Simulation summary

According to r2SCAN+rVV10, initially clean Nb(110) after adsorption of 4.3 I atoms per nm² (surface unit cell of 0.92 nm²) (remark: from a provisional projection) has a mean I-Nb ICOHP (added I bonded to 2 Nb) of -2.15 eV and a mean I-Nb bond order ICOBI (added I bonded to 2 Nb) of 0.37.